## monoanion [TeO(C2H4NO2)(OH)4]⁻ in water solution, octahedral, singlet, ligand bound by 1 amine N; ligand, in any protonation state: glycinate
B3LYP-D4/C-PCM with no outer waters results
Te–N coordination bond length for the ligand's amine group: 2.269 Å
Te–oxo bond length: 1.858 Å
smallest Te–O bond length to a hydroxido ligand: 1.955 Å
longest Te–OH bond: 2.001 Å